Calculated properties

Q: What does PET-MAD-S 1.6 (machine-learned potential) give for SiGe5P8 (Cc)?
A: The formation energy is 0.12 eV per atom.